Simulation summary

Within transition-state theory on r2SCAN+rVV10, MoO2Cl2 adsorbed on a full inhibitor layer of phenylphosphonic acid (bound by PhPO3H2 + OH* → PC6H6O3* + H2O; 3.4 per nm²) on amorphous SiO2 with 4.1 OH per nm² (1.45 nm² cell, gas at 10 Pa) (remark: not checked against measurements; one patch of a glass that a learned potential made; the slab has a lower form; with estimated vibrations) is found to have a log10(θ) at adsorption-desorption equilibrium for the intact molecule, 400 °C, reactions ignored of -6.1.